Calculated properties

HfCa5SrO8 (Immm, no. 71) was studied in HSE06 (remark: doubtful: it includes the strain energy of another functional's geometry), where its energy of mixing from Sr6HfO8 and Ca6HfO8 in the Fm-3m structure equals 14.01 meV/atom.